Task: estimate the the Bethe-Salpeter equation (on r2SCAN's bands) result for Na2Ca2NCl3 (space group R-3m).
Answer: splitting between the lowest singlet and the lowest bright exciton 67 meV, total oscillator strength density of the lowest-lying bright exciton 0.40 per nm³, oscillator strength of the first bright exciton along its strongest polarization direction 0.6 per nm³ and ΔE_ST 39.7 meV